1. orthorhombic Fr2CrSe2 (Ibam), bismuth atom occupying a chromium lattice site, 1 in 6: mBEEF (remark: doubtful: it includes the strain energy of another functional's geometry) substitution energy E_sub 1.3 eV
2. tetragonal V6MoRu (P4/mmm), manganese atom occupying a vanadium lattice site (site 1 of 3), 1 in 24: DFT (PBEsol) substitution energy E_sub -0.5 eV
3. Ta2Mo3C2N3 (P3m1), Nb substituting for Mo (site 1 of 3), 1 in 12: MS-B86bl (remark: doubtful: it includes the strain energy of another functional's geometry) substitution energy E_sub -1.2 eV
4. hexagonal Ca2PtGe3 (P6/mmm), sodium atom occupying a calcium lattice site (next to 8 Ge and 4 Pt), 1 in 8: r2SCAN+SOC (remark: doubtful: it includes the strain energy of another functional's geometry) substitution energy E_sub 1.7 eV
5. Ag2W2O7 (P-1), Mo substituting for W (5-fold site), 1 in 8: PET-OMAD-S (machine-learned potential) substitution energy E_sub 0.6 eV
6. Ti8Ta2Rh (P-1), Mn substituting for Ti (next to 1 Rh, 1 Ta and 9 Ti), 1 in 24: DFT (r2SCAN) substitution energy E_sub 0.3 eV
7. triclinic PtSi3P2 (P1), antimony atom occupying a silicon lattice site (site 3 of 6), 1 in 24: MACE-MPA-0 (machine-learned potential) substitution energy E_sub 1.1 eV
8. Ti3B4 (C2/m), In substituting for Ti (7-fold site), 1 in 15: r2SCAN+SOC (remark: doubtful: it includes the strain energy of another functional's geometry) substitution energy E_sub 3.7 eV